Simulation summary

NbSi2 in P6222 (0.2 at.% excess Nb) was studied in RPBE + transition-state theory with r2SCAN vibrations (remark: the same calculation in r2SCAN missed its lab check on diffusion in compounds; a lower path may exist), where its Arrhenius activation energy of the c-axis mass-transport diffusion coefficient of Nb (not the tracer coefficient) at 300 °C equals 1.58 eV, its lg D of Nb parallel to c at 100 °C, mass-transport diffusivity rather than tracer diffusivity, D in cm² s⁻¹ equals -26.1, its lg D of Nb parallel to c at 300 °C, mass-transport diffusivity rather than tracer diffusivity, D in cm² s⁻¹ equals -18.5 and its lg D of Nb parallel to c at 400 °C, mass-transport diffusivity rather than tracer diffusivity, D in cm² s⁻¹ equals -16.5.